DFT results

compound & space group & case & method & result \\
\hline
BaSn3 & P63/mmc & - & PBE & average DOS within approximately ±0.4 eV of the Fermi level 0.451 states/eV per atom \\
ZrReSi & P-62m & (10-10) surface, 6.0 Å slab & SevenNet-0 (machine-learned potential) & surface energy per unit area 2.5 J m-2 \\
InGa5P6 & Cm & - & HSE06@PBE & theoretical band gap 2.2 eV \\
InPb & R-3m & (11-20) surface, 14.0 Å film & PBE & average DOS within approximately ±0.2 eV of the Fermi level 0.539 states/eV per atom \\